DFT results

At the PBEsol+D3(BJ) level, AuBi2CuSr4 (P4/mmm) (1/1 superlattice) (remark: doubtful: it includes the strain energy of another functional's geometry) shows a ΔH_f of -0.68 eV per atom. At the r2SCAN level, AlNbTaW (P4mm) (3/3 superlattice) shows a ΔH_f of -0.15 eV per atom. At the LDA level, LuTaN2 (P63/mmc) (remark: doubtful: it includes the strain energy of another functional's geometry) shows a ΔH_f of -1.91 eV per atom. According to r2SCAN+rVV10, LiCo2Si (Fm-3m) has a ΔH_f of -0.31 eV per atom. At the PBEsol level, chalcopyrite zinc tin arsenide shows a ΔH_f of -0.15 eV per atom. When it is measured, the formation enthalpy is -58.6 kJ/mol. According to PET-MAD-S 1.6 (machine-learned potential), CsRbCu2SSe (Cm) (2 + 2 superlattice) has a ΔH_f of -0.88 eV per atom. At the HSE06 level, In4PtRh (P4/mmm) (1/1 superlattice) (remark: doubtful: it includes the strain energy of another functional's geometry) shows a ΔH_f of -0.55 eV per atom. At the SCAN+rVV10 level, ordered LaGe0.25Si0.75 (Pmm2) (remark: doubtful: it includes the strain energy of another functional's geometry) shows a ΔH_f of -0.82 eV per atom. At the PBEsol level, BaCa2Zn2CdIn (R3m) (1 + 1 superlattice) shows a ΔH_f of -0.27 eV per atom. According to PBEsol, Nb3Zn (Pm-3n) has a ΔH_f of 0.00 eV per atom. At the r2SCAN level, CrHfN4Ti2 (Cm) (remark: doubtful: it includes the strain energy of another functional's geometry) shows a ΔH_f of -1.63 eV per atom. According to r2SCAN+rVV10, Ga2Se2Te (I41md) (remark: doubtful: it includes the strain energy of another functional's geometry) has a ΔH_f of -0.59 eV per atom. According to PET-MAD-S 1.6 (machine-learned potential), Hf2Zr4Pt3Rh3 (Pmmm) (1 + 1 superlattice) has a ΔH_f of -1.06 eV per atom. According to WC, CoFe2Pt (I4/mmm) (remark: doubtful: it includes the strain energy of another functional's geometry) has a ΔH_f of -0.08 eV per atom. At the LDA level, aluminum arsenide (P42/mnm) shows a ΔH_f of -0.42 eV per atom. As measured, AlAs (F-43m) has a formation enthalpy of -27.8 kcal/mol (298 K). According to HSE06, ordered RbAl0.5Ga0.5S2 (Pm) (2/2 superlattice) has a ΔH_f of -1.27 eV per atom.